| crystal | symmetry | theory | result |
|---|---|---|---|
| hexagonal YbAgSn intermetallic | P-6m2 | r2SCAN | electronic density of states at the Fermi level N(EF) 0.82 per eV per atom |
| cubic NaRaTiNbO6 | F-43m | r2SCAN shifted to the HSE06 gap | E_onset (direct absorption, α = 10/μm) 3.66 eV; α at 589 nm (direct transitions only) 0.00 per μm; ideal solar cell efficiency for a 0.5 μm thick absorber with direct absorption only 2.6 % |
| tetragonal CoNi4Al5 intermetallic | P4/mmm | r2SCAN | ρλ figure of merit along the worst transport axis 12.2 ×10⁻¹⁶ Ω m²; transport spin polarization 24 % |
| CsEuZnSe3 | Cmcm | r2SCAN+rVV10 | V/N 30.8 Å³/atom |
| orthorhombic yttrium palladium silicide (Y3Pd2Si3) | Cmcm | r2SCAN | V/N 19.6 Å³/atom |
| orthorhombic U(BH4)4 | Cmcm | r2SCAN+rVV10 | hole eff. mass (in-plane) 22 mₑ; m*_DOS,h 16 mₑ; effective density of states in the valence band at room temperature 1.6e+21 cm^-3; energy offset ΔE to the next same-spin valence band 0.00 eV; absolute VBM↑–VBM↓ separation 2.01 eV |
| rhombohedral Mg3Cu8Ga intermetallic | R3m | r2SCAN | width of the hyperbolic region 0.00 eV; absorptive part ε2 of the interband dielectric function averaged from 800 to 2500 nm 34 |
| Rb3K3CrCl8 | C2/m | r2SCAN+U+rVV10 | effective mass of electrons 9.80 mₑ |
| tetragonal ordered Cs0.5Na0.5H | P4/nmm | r2SCAN | V/N 22.6 Å³/atom |
| tetragonal thallium zinc tin telluride (Tl2ZnSnTe4) | I-42m | r2SCAN | r2SCAN gap without SOC 0.55 eV |
| orthorhombic CaMg2Ag intermetallic | Cmcm | r2SCAN | interband contribution to ε2 at 3 eV 3.3; interband contribution to ε2 at 5 eV 2.2 |
| orthorhombic tantalum vanadium phosphide (TaV2P) | Cmcm | r2SCAN | main component Vzz of the EFG tensor at Ta -9.59 ×10²¹ V/m²; EFG asymmetry parameter η at the Ta site 0.19; absolute value of the nuclear quadrupole coupling constant of tantalum 735 MHz; frequency of the uppermost Ta NQR line 157 MHz; main component Vzz of the EFG tensor at V -2.52 ×10²¹ V/m²; EFG asymmetry parameter η at the V site 0.42 |